According to PET-OMAD-S (machine-learned potential), YLuNbAsO8 [I-4m2] has a bulk modulus B0 of 120 GPa.
According to DFT-PBEsol, YInSSe [R3m] has an elastic tensor component C13 of 23.72 GPa, an elastic tensor component C33 of 66.04 GPa, an elastic tensor component C44 of 15.63 GPa, a Poisson's ratio from the Hill-averaged bulk and shear moduli of 0.282, a polycrystalline P-wave velocity of 3.576 km/s and a transverse elastic wave velocity in the polycrystal of 1.970 km/s.
At the WC level, Cu₄YSi₂ [#139] (remark: doubtful: it includes the strain energy of another functional's geometry) shows a formation energy per atom of -0.21 eV per atom.
According to PBE0, LiSb₃O₄Cl₂ [#38] (remark: without LO-TO splitting) has a maximum zone-center phonon frequency (no LO-TO splitting) of 588 cm⁻¹.
According to r2SCAN+D4, Ga₃InTe₂Se₂ [#160] (+1% (0001) biaxial strain, out-of-plane dimension fixed) has a calculated minimum direct energy gap of 0.497 eV.
According to DFT-PBEsol, Bi₃Pb₂K₄Sb [#8] has a DOS near EF (about ±0.4 eV) of 0.537 states/eV per atom, a highest phonon frequency at q = 0 for the cell used in the calculation of 140.6 cm⁻¹ and an alloy formation enthalpy from the Ibam parent compounds K₂PbSb₂ and K₂PbBi₂ of 0.514 meV atom⁻¹.
According to DFT (LDA), AgAu5Zn4 [C2/m] has a calculated band gap of 0.00 eV.
At the DFT-r2SCAN level, SnLa₃O [#221] (+1.6% (001) biaxial strain, out-of-plane dimension fixed) shows a DOS near EF (about ±0.2 eV) of 0.987 states/eV per atom, an E_strained − E_unstrained of 7.178 meV atom⁻¹ and a direction-averaged in-plane stress σip (positive for tension) of 2.590 GPa.
According to LAK, BiBaLi₂P [#107] (remark: doubtful: the gap is so narrow that the bands may be crossed or inverted) has a calculated minimum direct energy gap of 0.536 eV.
At the DFT-r2SCAN level, CuCdZr [#187] (remark: doubtful) shows a phonon contribution to the c-axis resistivity at 300 K of 23.64 μΩ-cm.
At the CHGNet 0.3.0 (machine-learned potential) level, PtCuO₃ [#148] shows a softest optical mode frequency at q = 0 (negative if unstable) of 73.03 cm⁻¹.
At the PET-OMat-S+D3(BJ) (machine-learned potential) level, Al₂InSeS₂ [#12] shows a bulk modulus B0 of 25 GPa.